Calculations on the (11$\bar{2}$0) face of cadmium metastannate (R3c) (film thickness 5.5 Å) with HSE06 yield an ionization potential of 7.03 eV.